Simulation summary

## Pa3Sb4 (I-43d), face: (1 0 0)
r2SCAN+rVV10, with faces that PET-OMat relaxed and DFT didn't results
energy of formation for a particle size of 5 nm, from surface slabs optimised solely by an ML potential: -0.461 eV/atom

## LaIr2In2 (P4/nmm), face: (0 0 1)
r2SCAN, with faces that PET-OMat relaxed and DFT didn't results
energy of formation for a particle size of 5 nm, from surface slabs optimised solely by an ML potential: -0.360 eV/atom